Calculated properties

cubic ordered Ga₀.₂₅Al₀.₇₅P (P-43m), Mn at the Ga position, an ordered alloy, with the pure elements as reservoirs
functional: rev-vdW-DF2 with HSE06 band edges
remark: not checked against measurements
formation energy (EF = Eg/2): 1.29 eV
defect charge state q (EF at midgap): -1 e

HF-induced splitting of GaCl₂(H₂O)-OGa(OH)₂(H₂O) (Ga₂O₃ model cluster) at its Ga–O bond with H₃O⁺ as co-reactant under aqueous conditions, 3 further explicit waters, etchant at 1 mol/L, its parts already together, a path on which the metal first binds the new group
functional: ωB97M-V/C-PCM//B3LYP-D4
remark: this method missed its lab check; includes the metal's uptake of water; the metal may hold too few waters; forms with a further bridge, which can be much lower, were left out
Gibbs free energy of the reactant complex relative to the separated reactants at 25 °C: -47.4 kJ/mol
free energy of the Ga–F bond-forming transition state TS1 relative to the isolated reactants at 25 °C: -37.5 kJ/mol
free energy at 25 °C of the intermediate with the bond unbroken and a new non-aqua ligand on the metal centre, relative to the isolated reactants: -61.9 kJ/mol
Gibbs free energy change from the separated reactants to the product complex at 25 °C: -52.5 kJ/mol